Computed values

At the LAK on r2SCAN geometries level, an O atom (bonded to 2 Ga and 1 Zn; to 1 In, 2 Ga and 2 Zn without the defect; 2.43 Å from the defect) at an O vacancy (charge 0; the missing O was bonded to 1 In and 3 Ga; nearest metals Ga at 1.8 Å, Ga at 2.3 Å, Ga at 2.3 Å, In at 2.4 Å and Ga at 3.6 Å) in amorphous InGaZnO$_4$ (a-InGaZnO$_4$) (remark: such values missed their lab check; a learned potential made the glass; it may ionize in a larger cell) shows a nuclear quadrupole coupling constant C_Q of ¹⁷O of 3.74 MHz.